formula; space group; theory; density of states N(E) averaged over approximately E_F ± 0.2 eV [states/eV per atom]
SrRh2B2; #70; PBEsol; 0.205